Computed values

* initially bare Ru(10-10), after adsorbing 17.4 Br per nm², 0.92 nm² cell: r2SCAN+rVV10 (remark: a lower structure may exist; a rebuilt layer, which a real surface needn't reach; from a provisional projection; its electronic state is in doubt; r2SCAN+rVV10's magnetism here may be an artefact) pre-modification mean ICOHP of the Ru-Ru back bonds that survive, at surface Ru that becomes bonded to 1 added Br -1.54 eV, mean ICOHP per intact Ru–Ru back bond in the modified surface, surface Ru carrying 1 added Br -1.58 eV